crystal; symmetry; functional; remark; bulk/shear modulus ratio; P-wave velocity VP [km s⁻¹]; transverse wave speed cT [km s⁻¹]; mean sound speed [km s⁻¹]; Debye temp. [K]; minimum lattice thermal conductivity [W/(m·K)]
Sn5Sb4Se; I4/mmm; r2SCAN+rVV10; metallic, and in good metals electrons carry most of the heat; 2.03; 3.81; 2.07; 2.31; 227; 0.48
lithium propionate (C3H5LiO2); P21/c; r2SCAN+rVV10; -; 1.86; 4.20; 2.35; 2.62; 377; 1.2
SrY5S6; C2/m; r2SCAN; metallic, and in good metals electrons carry most of the heat; 1.83; 5.85; 3.29; 3.66; 389; 0.88
Zr10Al6O; P-31m; r2SCAN; metallic, and in good metals electrons carry most of the heat; 2.19; 5.60; 2.98; 3.33; 369; 0.89